When the reaction Si-C + H2O → Si-OH + H-C of one molecule with one Si-C bond in non-crystalline SiBCN with 8 atom % H (represented by Si28B24N54C8H10) (for one representative 1.81 Å Si–C bond, attacked Si coordinated by 2 N and 2 C, leaving C by 2 B and 2 Si, at 81°, 104° and 132° to the breaking bond) is calculated with PBE0-D3(BJ) on r2SCAN+rVV10 geometries (remark: barely checked against measurements; the glass is a bond-switching model; other bonds change too; this glass's gap and easiest reactions may be those of defects; probably about 0.2 eV too low, to judge by coupled cluster on molecules; the attacked bond doesn't fully break), the energy of the transition state with respect to the separated reactants (free molecule and glass) is 2.29 eV and the reaction barrier measured from the molecule's most stable state beside the bond is 2.99 eV.